| compound | symmetry | case | method | remark | formation energy [eV] |
|---|---|---|---|---|---|
| ErPd2In | Fm-3m | neutral In-on-Er antisite, 32-atom cell, from the pure elements | r²SCAN | doubtful: it includes the strain energy of another functional's geometry | 1.6 |
| Pd2SnTe3Se3 | Cm | neutral Se vacancy (next to 2 Pd and 1 Sn), 27-atom cell, from the pure elements | HSE | doubtful: it includes the strain energy of another functional's geometry | 0.6 |
| monoclinic In₃Ga₂P₅ | C2 | neutral Ga antisite on the P site (Ga_P) (site 3 of 3), vs. pure elements, 30 atoms/cell | r2SCAN+D3(BJ)-ATM | - | 2.7 |
| rhombohedral SrPtCuZn | R3m | neutral Zn antisite on the Pt site (Zn_Pt), vs. pure elements, 32 atoms/cell | r²SCAN | - | 1.3 |
| trigonal YGa₃Al₂ | P-3m1 | neutral vacant Ga site (Va_Ga) (10-fold site), vs. pure elements, 36 atoms/cell | HSE | doubtful: it includes the strain energy of another functional's geometry | 1.6 |
| CaPtAs | P-6m2 | neutral Pt-on-As antisite, 24-atom cell, from the pure elements | HSE | doubtful: it includes the strain energy of another functional's geometry | 1.7 |
| rhombohedral Zr₂Ti₂VC₅ | R-3m | neutral vacant vanadium site (Va_V), vs. pure elements, 40 atoms/cell | LAK | doubtful: it includes the strain energy of another functional's geometry | 6.8 |
| cubic NbCo₄Pt | F-43m | neutral Pt antisite on the Co site (Pt_Co), vs. pure elements, 24 atoms/cell | HSE | doubtful: it includes the strain energy of another functional's geometry | -1.1 |
| tetragonal Ti₃NbPt₁₂ | P4/mmm | neutral He interstitial (Heᵢ), vs. pure elements, 32 atoms/cell | r2SCAN+SOC | doubtful: it includes the strain energy of another functional's geometry | 4.2 |
| monoclinic SrCaPb₂Te₄ | P2/m | neutral vacant Te site (Va_Te) (next to 1 Ca, 3 Pb and 2 Sr), vs. pure elements, 32 atoms/cell | PET-MAD-S 1.6 (machine-learned potential) | - | 3.3 |
| orthorhombic SrMgCu₁₀ | Pmmm | neutral vacant Cu site (Va_Cu) (site 3 of 5), vs. pure elements, 24 atoms/cell | PET-OMAD-S (machine-learned potential) | - | 1.0 |
| tetragonal PtNi₃Al₄ | I4/mmm | neutral Al antisite on the Pt site (Al_Pt), vs. pure elements, 32 atoms/cell | optB88-vdW | doubtful: it includes the strain energy of another functional's geometry | 2.5 |